DFT results

With rVV10, we obtain for a neutral Re vacancy (4-fold site) in ordered MoReS2.5Te1.5 (Pm, no. 6) (48 atoms per supercell) a density of states within about 0.4 eV of the Fermi level of 0.382 states/eV per atom.
With DFT-PBEsol, we obtain for a (11-20) surface slab of NiSrSi2 (~10 Å thick, indexed on the ordered crystal's axes) (remark: doubtful) a density of states within about 0.2 eV of the Fermi level of 0.502 states/eV per atom.
Calculations on Ni2NdGe2 (I4/mmm, no. 139) with PBEsol+SOC yield a density of states within about 0.2 eV of the Fermi level of 1.968 states/eV per atom, a largest spin moment on one atom of 2.969 μB and a largest orbital moment on one atom, in size of 2.785 μB.
With SCAN+rVV10, we obtain for the (0001) face of Mo4Ta3 (R-3m, no. 166) (19.5-Å-thick slab) a density of states within about 0.2 eV of the Fermi level of 0.694 states/eV per atom.
With BEEF-vdW, we obtain for a neutral Mg vacancy in MoMgO4 (Cmcm, no. 63) (36 atoms per supercell) a net spin moment of the cell of 2 μB and a largest spin moment on one atom of 0.439 μB.
With r²SCAN+D3(BJ), we obtain for a neutral C vacancy in ScLiC2O6 (R-3, no. 148) (30-site supercell, all Δμ = 0 relative to the elemental phases) (remark: doubtful: it includes the strain energy of another functional's geometry) a defect formation energy of 7.79 eV.
Calculations on Ga4Al3As6Sb (R3m) with LC-ωPBE yield a theoretical widest gap near the Fermi level of 5.139 eV and a theoretical gap between filled and empty levels of 5.139 eV.
Calculations on a neutral Pb-on-Si antisite (site 4 of 5) in PbSi5Ge6 (P3m1) (36-atom cell) with AM05 yield a density of states within about 0.4 eV of the Fermi level of 0.171 states/eV per atom.